1. rhombohedral ordered ZnGa0.5Al1.5O4 in R-3m, rhombohedral: SevenNet-0 (machine-learned potential) min. optical phonon freq. at Γ (imag. as negative) 165.9 cm⁻¹
2. KLaHf2O6 in Amm2: WC mean atomic volume 14 Å3/atom